Computed values

1. La4NiPt3Bi4 (space group P-43m): DFT (PBEsol) bulk modulus 86 GPa